Task: estimate the rev-vdW-DF2 result for PtHf2S2TeSe3 (Cm).
Answer: energy of mixing from Hf2PtS2Se4 and Hf2PtS2Te4 in the Cm structure 27.24 meV/atom

Task: estimate the r2SCAN+D3(BJ) result for Hf2PtS2Te3Se (Cm) (remark: doubtful: the cell and its end members may not have kept one structure).
Answer: energy of mixing from Hf2PtS2Se4 and Hf2PtS2Te4 in the Cm structure 51.79 meV/atom